{"compound": "Sr2Ir3PtSb4", "space_group": "P-4m2", "method": "DFT (r2SCAN)", "E_f [eV/atom]": -0.64}
{"compound": "NiPdTaTe3", "space_group": "P21/m", "method": "r²SCAN+rVV10", "E_f [eV/atom]": -0.42}